First-principles data

1. NbZrCN [P4/mmm, No. 123]: PET-OMAD-S (machine-learned potential) C44 105.0 GPa, Poisson's ratio from the Hill-averaged bulk and shear moduli 0.260, longitudinal acoustic velocity (polycrystalline average) 7.727 km/s, speed of sound (shear waves, polycrystal) 4.401 km/s, Debye temperature derived from elastic moduli 646.3 K
2. In2Ga3AlP6 [P3m1, No. 156], on the lattice of In2Ga3AlAs6: SevenNet-l3i5 (machine-learned potential) C44 35.79 GPa, Poisson's ratio from the Hill-averaged bulk and shear moduli 0.132, longitudinal acoustic velocity (polycrystalline average) 5.110 km/s, speed of sound (shear waves, polycrystal) 3.327 km/s, Debye temperature derived from elastic moduli 367.9 K
3. CuPt-ordered In2AsSb [R3m, No. 160]: PET-MAD-S 1.6 (machine-learned potential) C44 19.34 GPa, Poisson's ratio from the Hill-averaged bulk and shear moduli 0.307, Vickers hardness (empirical model) 3.239 GPa, longitudinal acoustic velocity (polycrystalline average) 3.708 km/s, speed of sound (shear waves, polycrystal) 1.956 km/s, Debye temperature derived from elastic moduli 206.0 K
4. Al2SeS [R3m, No. 160]: MACE-MPA-0+D3(BJ) (machine-learned potential) C44 12.96 GPa
5. ZnHgS2 [P3m1, No. 156]: Stillinger-Weber (force field) C44 22.90 GPa, Poisson's ratio from the Hill-averaged bulk and shear moduli 0.354, longitudinal acoustic velocity (polycrystalline average) 4.498 km/s, speed of sound (shear waves, polycrystal) 2.139 km/s, Debye temperature derived from elastic moduli 254.4 K
6. CoPt2Cu [P-6m2, No. 187]: PET-OMat-S (machine-learned potential) C44 62.80 GPa, Poisson's ratio from the Hill-averaged bulk and shear moduli 0.320, longitudinal acoustic velocity (polycrystalline average) 4.460 km/s, speed of sound (shear waves, polycrystal) 2.295 km/s, Debye temperature derived from elastic moduli 319.1 K
7. rock salt hafnium(III) nitride: DFT-LDA C44 127.8 GPa, Poisson's ratio from the Hill-averaged bulk and shear moduli 0.259, longitudinal acoustic velocity (polycrystalline average) 6.165 km/s, speed of sound (shear waves, polycrystal) 3.517 km/s, Debye temperature derived from elastic moduli 521.0 K [measured: C44 = 150 GPa (rock salt), Poisson's ratio = 0.25 (cubic), Debye temperature = 421 K (B1, calorimetric, computed per mole of metal atoms only, low-temperature specific heat)]
8. Ca2HfZrO6 [P4/mmm, No. 123]: MACE-MPA-0 (machine-learned potential) C44 61.48 GPa, Poisson's ratio from the Hill-averaged bulk and shear moduli 0.284, longitudinal acoustic velocity (polycrystalline average) 7.271 km/s, speed of sound (shear waves, polycrystal) 3.991 km/s, Debye temperature derived from elastic moduli 548.2 K
9. LiMg2Zn [Fm-3m, No. 225], on the lattice of LiMg2Hg: GGA-PBE C44 38.41 GPa, Poisson's ratio from the Hill-averaged bulk and shear moduli 0.173, longitudinal acoustic velocity (polycrystalline average) 4.898 km/s, speed of sound (shear waves, polycrystal) 3.081 km/s, Debye temperature derived from elastic moduli 374.5 K